{"compound": "La4B4Br5", "space_group": "C2/m", "method": "hybrid DFT (HSE06)", "computed E_gap [eV]": 0.00}
{"compound": "NiSiF6", "space_group": "R-3", "method": "r2SCAN+U shifted to the HSE06 gap", "n(0)": 1.45, "optical permittivity ε_opt": 2.09, "optical constant n at 589 nm": 1.45, "zero-frequency electronic birefringence Δn(0)": 0.000, "refractive-index anisotropy at 589 nm": 0.000, "V-number": 110}
{"compound": "CaPbCdO2Cl2", "space_group": "Cm, No. 8", "method": "DFT (r2SCAN)", "electron band mass [m_0]": 1.00}
{"compound": "Sr2LaWO6", "space_group": "P-1", "method": "hybrid DFT (HSE06)", "computed direct band gap [eV]": 0.61}
{"compound": "ordered VW0.5Mo0.5", "space_group": "P4/mmm, No. 123", "method": "DFT (r2SCAN)", "imaginary part of the dielectric constant due to interband transitions at 0.5 eV": 53, "imaginary part of the dielectric constant due to interband transitions at 0.75 eV": 32, "imaginary part of the dielectric constant due to interband transitions at 1 eV": 29, "imaginary part of the dielectric constant due to interband transitions at 1.25 eV": 26, "imaginary part of the dielectric constant due to interband transitions at 1.5 eV": 27, "imaginary part of the dielectric constant due to interband transitions at 2 eV": 26}
{"compound": "NaGaCr2O8", "space_group": "C2/m, No. 12", "method": "DFT (r2SCAN)", "electron band mass [m_0]": 2.90}
{"compound": "FePt2", "space_group": "I41/amd", "method": "DFT (r2SCAN)", "mean atomic volume [A^3/atom]": 14.4}
{"compound": "C10H7Cu3I2N2S", "space_group": "C2/m, No. 12", "method": "r2SCAN+rVV10", "average volume of copper atoms by Bader partitioning [Å^3]": 14.3, "average volume of carbon atoms by Bader partitioning [Å^3]": 10.4, "average volume of nitrogen atoms by Bader partitioning [Å^3]": 13.0, "average volume of hydrogen atoms by Bader partitioning [Å^3]": 6.2, "average volume of sulfur atoms by Bader partitioning [Å^3]": 19.7, "average volume of iodine atoms by Bader partitioning [Å^3]": 44.3}